Task: estimate the DD-PBE0 on HSE06 geometries result for substitutional Ga on the Zr site adjacent to an O vacancy defect in m-ZrO₂ (charge 0, spin 1/2, on the O site with 3 Zr at a mean 2.09 Å, about C1 symmetry, nucleus: Zr with 6 O at 2.04 to 2.26 Å, with the most spin) (remark: this charge is never the stable one).
Answer: local spin population from Voronoi analysis 0.291 electrons

Task: estimate the DD-PBE0 on HSE06 geometries result for substitutional Al on the Si site adjacent to substitutional vanadium on the Si site in 4H-SiC (4H polytype, charge -1, spin 1/2, on the hexagonal site of Si and the quasi-cubic site of Si, about Cs symmetry, nucleus: Si with 4 C at 1.85 to 1.90 Å, 3.11 Å from the atom with the most spin, mean of 2 alike).
Answer: local spin population from Voronoi analysis 0.009 electrons

Task: estimate the DD-PBE0 on HSE06 geometries result for substitutional C on the O site adjacent to substitutional La on the Al site in corundum (Al₂O₃) (charge -1, spin 1/2, about C1 symmetry, nucleus: La with 7 O at 2.15 to 3.03 Å and 1 C at 2.32 Å, part of the defect, 2.32 Å from the atom with the most spin).
Answer: local spin population from Voronoi analysis 0.092 electrons

Task: estimate the r²SCAN on HSE06 geometries result for substitutional Os on the Ga site in gallium arsenide (GaAs) (charge 0, spin 1/2, about C3v symmetry, nucleus: Ga with 4 As at 2.45 Å, 8.09 Å from the atom with the most spin, mean of 3 alike) (remark: sensitive to the k-mesh).
Answer: local spin population from Voronoi analysis 0.006 electrons

Task: estimate the PBEsol on HSE06 geometries result for substitutional Rh on the Ti site in tetragonal SrTiO₃ (space group I4/mcm, tetragonal) (charge 0, spin 1/2, about C1 symmetry, nucleus: Ti with 6 O at 1.87 to 2.04 Å, 3.95 Å from the atom with the most spin) (remark: some of the distortion may be the host's own).
Answer: local spin population from Voronoi analysis -0.002 electrons

Task: estimate the PBEsol on HSE06 geometries result for substitutional La on the Zr site adjacent to substitutional Si on the Hf site in ordered Hf₀.₅Zr₀.₅O₂ (space group Pc, monoclinic) (polar orthorhombic phase, Hf and Zr in alternate (001) planes, charge 0, spin 1/2, about C1 symmetry, nucleus: Hf with 7 O at 2.09 to 2.32 Å, 3.44 Å from the atom with the most spin) (remark: a lower, rearranged state exists).
Answer: local spin population from Voronoi analysis -0.001 electrons

Q: What does r²SCAN on HSE06 geometries give for substitutional Pt adjacent to substitutional Se in Si (charge +1, spin 1/2, about C1 symmetry, nucleus: Si with 4 Si at 2.35 to 2.38 Å, 3.85 Å from the atom with the most spin) (remark: sensitive to the k-mesh)?
A: The local spin population from Voronoi analysis is 0.037 electrons.

Q: What does r²SCAN on HSE06 geometries give for substitutional Ti on the Ga site in gallium phosphide (GaP) (charge 0, spin 1/2, about D2 symmetry, nucleus: P with 4 Ga at 2.35 to 2.36 Å, 5.97 Å from the atom with the most spin, mean of 4 alike)?
A: The local spin population from Voronoi analysis is 0.002 electrons.

Q: What does DD-PBE0 on HSE06 geometries give for substitutional Rh on the Ga site in indium gallium zinc oxide (InGaZnO₄) (space group P2/m, monoclinic) (Ga and Zn ordered in rows, charge -1, spin 1/2, about Cs symmetry, nucleus: Zn with 4 O at 1.95 to 1.99 Å, 3.14 Å from the atom with the most spin, mean of 2 alike)?
A: The local spin population from Voronoi analysis is 0.013 electrons.

Q: What does DD-PBE0 on HSE06 geometries give for substitutional Re on the Si site in beta-Si₃N₄ (charge 0, spin 1/2, about Cs symmetry, nucleus: Si with 4 N at 1.69 to 1.74 Å, 3.03 Å from the atom with the most spin, mean of 2 alike)?
A: The local spin population from Voronoi analysis is 0.007 electrons.

Q: What does r²SCAN on HSE06 geometries give for substitutional Ti on the Hf site adjacent to an O vacancy defect in HfSiO₄ (space group I4₁/amd, tetragonal) (charge +1, spin 1/2, about Cs symmetry, nucleus: O with 1 Si at 1.62 Å, 1 Ti at 2.07 Å and 1 Hf at 2.29 Å, 2.07 Å from the atom with the most spin, mean of 2 alike)?
A: The local spin population from Voronoi analysis is 0.003 electrons.

Q: What does PBEsol on HSE06 geometries give for substitutional Ca on the Y site adjacent to an O vacancy defect in cubic Y₂O₃ (charge 0, spin 1/2, on the Y site with 6 O at a mean 2.28 Å, about C1 symmetry, nucleus: Y with 5 O at 2.17 to 2.31 Å, 3.71 Å from the atom with the most spin)?
A: The local spin population from Voronoi analysis is 0.127 electrons.

Task: estimate the PBEsol on HSE06 geometries result for substitutional Hg on the Si site in quartz (SiO₂) (space group P3₂21, trigonal) (charge -1, spin 1/2, about C2 symmetry, nucleus: Si with 4 O at 1.60 to 1.62 Å, 6.23 Å from the atom with the most spin, mean of 2 alike).
Answer: local spin population from Voronoi analysis 0.001 electrons

Task: estimate the PBEsol on HSE06 geometries result for Pd on Ti's site in rutile TiO2 (space group P42/mnm) (charge -1, spin 1/2, about D2h symmetry, nucleus: Pd with 6 O at 2.02 to 2.11 Å, part of the defect and with the most spin).
Answer: local spin population from Voronoi analysis 0.487 electrons

Task: estimate the DD-PBE0 on HSE06 geometries result for substitutional Ru on the Sn site in rutile SnO₂ (charge +1, spin 3/2, about D2h symmetry, nucleus: Sn with 6 O at 2.06 to 2.13 Å, 3.74 Å from the atom with the most spin, mean of 4 alike).
Answer: local spin population from Voronoi analysis 0.002 electrons

Task: estimate the PBEsol on HSE06 geometries result for substitutional In on the Hf site adjacent to a H interstitial defect in m-HfO₂ (charge +1, spin 1/2, about C1 symmetry, nucleus: Hf with 7 O at 2.05 to 2.27 Å, 2.11 Å from the atom with the most spin).
Answer: local spin population from Voronoi analysis -0.006 electrons

Task: estimate the HSE06 result for Ge on La's site in hexagonal La2O3 (space group P-3m1) (charge -2, spin 1/2, about C1 symmetry, nucleus: La with 7 O at 2.34 to 2.81 Å, 3.89 Å from the atom with the most spin) (remark: this charge is never the stable one).
Answer: local spin population from Voronoi analysis 0.005 electrons, p contribution to the site's PAW-sphere spin magnetisation 0.001 electrons, d-projected spin magnetization within the atom's PAW sphere 0.003 electrons and atomic f spin population ρf (PAW sphere) 0.001 electrons

Task: estimate the r²SCAN on HSE06 geometries result for substitutional B adjacent to substitutional B in cubic diamond (C) (charge -1, spin 1/2, about D3d symmetry, nucleus: C with 4 C at 1.54 to 1.55 Å, 2.85 Å from the atom with the most spin, mean of 6 alike).
Answer: local spin population from Voronoi analysis -0.001 electrons

Task: estimate the PBEsol on HSE06 geometries result for Sn on In's site next to a vacancy of P in zinc-blende InP (space group F-43m) (charge +1, spin 1/2, about Cs symmetry, nucleus: P with 3 In at 2.57 Å and 1 Sn at 2.61 Å, 4.83 Å from the atom with the most spin) (remark: this charge is never the stable one).
Answer: local spin population from Voronoi analysis 0.031 electrons

Q: What does HSE06 give for substitutional Sc on the Ge site in rutile GeO₂ (charge 0, spin 1/2, about Cs symmetry, nucleus: Sc with 6 O at 1.96 to 2.16 Å, part of the defect, 2.16 Å from the atom with the most spin)?
A: The local spin population from Voronoi analysis is -0.008 electrons, the s-orbital spin population in the atom's PAW sphere is -0.001 electrons, the p contribution to the site's PAW-sphere spin magnetisation is -0.003 electrons and the d-projected spin magnetization within the atom's PAW sphere is -0.008 electrons.

Task: estimate the PBEsol on HSE06 geometries result for substitutional Be on the Al site adjacent to substitutional Ti on the Al site in aluminum nitride (AlN) (charge -1, spin 1/2, about Cs symmetry, nucleus: Al with 4 N at 1.88 to 1.90 Å, 2.94 Å from the atom with the most spin, mean of 2 alike).
Answer: local spin population from Voronoi analysis 0.008 electrons

Task: estimate the r²SCAN on HSE06 geometries result for Ta on Si's site in zinc-blende SiGe (space group F-43m) (an ordered alloy, charge 0, spin 1/2, about D2d symmetry, nucleus: Si with 4 Ge at 2.40 Å, 3.95 Å from the atom with the most spin, mean of 4 alike).
Answer: local spin population from Voronoi analysis -0.001 electrons

Q: What does HSE06 give for substitutional Cu on the Zn site adjacent to an O vacancy defect in zinc oxide (ZnO) (charge 0, spin 1/2, about Cs symmetry, nucleus: Cu with 3 O at 1.91 to 1.95 Å, part of the defect and with the most spin) (remark: this charge is never the stable one)?
A: The local spin population from Voronoi analysis is 0.776 electrons, the s-orbital spin population in the atom's PAW sphere is 0.005 electrons, the p contribution to the site's PAW-sphere spin magnetisation is 0.010 electrons and the d-projected spin magnetization within the atom's PAW sphere is 0.744 electrons.

Q: What does DD-PBE0 on HSE06 geometries give for substitutional P on the Si site adjacent to substitutional P on the Si site in ZrSiO₄ (space group I4₁/amd, tetragonal) (charge +1, spin 1/2, about Cs symmetry, nucleus: P with 4 O at 1.53 to 1.55 Å, part of the defect, 3.02 Å from the atom with the most spin) (remark: this charge is never the stable one)?
A: The local spin population from Voronoi analysis is 0.000 electrons.